Task: estimate the PET-OMat-S (machine-learned potential) result for SnSi2O6 (C2) (at 9 GPa).
Answer: V/N 12.0 Å³ per atom

Task: estimate the PET-OMat-S (machine-learned potential) result for GaAl5P5Sb (Cm).
Answer: V/N 22.2 Å³ per atom

Task: estimate the HSE06@PBE result for MgZnSe2 (P-4m2) (+0.5% biaxial strain in the (100) plane).
Answer: computed band gap E_g 2.60 eV

Q: What does r²SCAN+rVV10 give for TiMoCo (Ima2) (+2.4% biaxial strain in the (100) plane)?
A: The near-Fermi-level density of states (DOS, window half-width ≈ 0.2 eV) is 1.038 states/eV per atom, the energy relative to the unstrained structure is 18.11 meV atom⁻¹ and the ⟨σ_∥⟩ (tension positive) is 8.415 GPa.

Task: estimate the TPSS result for NbMoS4 (P-6m2) (+1.5% uniaxial strain along [11-20]).
Answer: near-Fermi-level density of states (DOS, window half-width ≈ 0.2 eV) 0.429 states/eV per atom

Task: estimate the PET-MAD-S 1.6 (machine-learned potential) result for Pd3Ag3Sn2 (Pmm2).
Answer: compression modulus 107 GPa

Task: estimate the PBEsol result for MnS2 (Fd-3m) (remark: doubtful: it includes the strain energy of another functional's geometry).
Answer: E − E_pyrite 22.52 meV atom⁻¹

Task: estimate the PBEsol result for ScInN2 (R-3m) (at 2 GPa).
Answer: V/N 11.9 Å³ per atom

Q: What does PBE+D3(BJ) give for WMo3S8 (Cm)?
A: The lowest zone-center optical phonon frequency (negative if imaginary) is 35.39 1/cm, the relative permittivity ε_r (electronic contribution, averaged over directions) is 12.74 and the n_avg (long-wavelength limit, mean over directions) is 3.570.

Q: What does RPBE give for Al3PAs2 (Cmc2_1)?
A: The computed lowest direct band-gap energy E_dir is 2.071 eV.

Q: What does r2SCAN give for Y2ScGaN4 (R-3m) (-3% uniaxial strain along [1-100])?
A: The average transverse strain is 1.260 %.

Q: What does PBE give for GaAl2BAs4 (Cm) (at 3 GPa)?
A: The V/N is 20.3 Å³ per atom.